{"compound": "CH2CHC(a) → CHCHC(a) + H(a) on the Ru(10-15) facet", "method": "harmonic transition-state theory on rev-vdW-DF2", "remark": "this method missed its lab check on barriers", "log₁₀ of the forward rate constant kf (s⁻¹) at 200 °C": 10.5, "log₁₀ of the forward rate constant kf (s⁻¹) at 300 °C": 11.0, "log₁₀ of the forward rate constant kf (s⁻¹) at 400 °C": 11.3, "log10 of the backward rate constant in site⁻¹ s⁻¹ at 300 °C and unit coverages": 7.6}
{"compound": "elementary step BH3* → BH2* + H* on F-covered Mo(110) with 10.7 preadsorbed F atoms per nm²", "system": "1.12 nm² cell", "method": "harmonic transition-state theory on r2SCAN+rVV10//rev-vdW-DF2", "remark": "the same calculation in rev-vdW-DF2 missed its lab check on clean surfaces' barriers; the layer rearranges into a higher form than its reference, and a lower one may exist; the layer has a lower arrangement that the search missed", "log₁₀ of the forward rate constant kf (s⁻¹) at 200 °C": 12.4, "log₁₀ of the forward rate constant kf (s⁻¹) at 300 °C": 12.6, "log₁₀ of the forward rate constant kf (s⁻¹) at 400 °C": 12.7, "log10 of the backward rate constant in site⁻¹ s⁻¹ at 300 °C and unit coverages": 8.9}